First-principles data

Si2Cl6 adsorbate on the Si-terminated (011) surface of IrSi (axis setting b < a < c) precovered with 19.1 Ir atoms per nm², slab area 1.57 × 10⁻¹⁴ cm² per cell | r²SCAN+rVV10//rev-vdW-DF2 (remark: the same calculation in rev-vdW-DF2 missed its lab check on clean surfaces; the surface itself rearranges; it binds differently on the clean surface) | change in adsorbate binding energy from the clean surface (positive = weakened, negative = strengthened): -0.47 eV
Co(EtCp)2 adsorbed on Si-terminated CoSi2(111) precovered with 16.1 Si per nm², slab area 1.49 × 10⁻¹⁴ cm² per cell | optB88-vdW//rev-vdW-DF2 (remark: the same calculation in rev-vdW-DF2 missed its lab check on clean surfaces; includes a transfer of charge that depends on the cell, and is probably overstated; it binds differently on the clean surface) | change in adsorbate binding energy from the clean surface (positive = weakened, negative = strengthened): 0.10 eV